Calculations on 2H-WSe<sub>2</sub> (space group P63/mmc) doped with 2.0×10²¹ cm⁻³ antimony occupying 6.25% of the selenium sites (non-SOC calculation, bulk layered phase, ordered array of charge-neutral dopants, undoped lattice constants from r2SCAN+rVV10) with TASK on r2SCAN+rVV10 geometries (remark: not checked against measurements) yield a share of the conduction band edge on Sb of 2.8 % and a spin splitting of the conduction band edge (minority minus majority) of 0.052 eV.